Calculated properties

Task: estimate the HSE06 hybrid DFT result for a neutral Yb antisite on the Mg site in trigonal YbMgSn (P31m, trigonal) (calculated in a cell of 27 atoms).
Answer: computed HOMO-LUMO gap 0.060 eV

Task: estimate the r2SCAN-L result for the (100) facet of orthorhombic KAgF$_3$ (Pnma, orthorhombic) (12.3 Å slab).
Answer: electronic density of states near the Fermi level (within about 0.2 eV) 0.251 states/eV per atom